DFT results

When interstitial O near the interface of SiO2 on the polar faces of 4H-SiC (0.6 Å into the amorphous SiO2 from interface 2, the C face, (000-1), of 4H-SiC against SiO2, bonded to 2 Si at charge 0, bonded to 2 Si at charge -2) is calculated with TASK (remark: one site in one model; includes a wider rearrangement of the stack; its rebonding leaves an atom further out short of a bond; the defect moves or rebonds away from this site; not converged with the cell's size; the same calculation in HSE06 missed its lab check), the Fermi level above the 4H-SiC VBM at which charge states 0 and -2 have equal formation energy is 2.31 eV.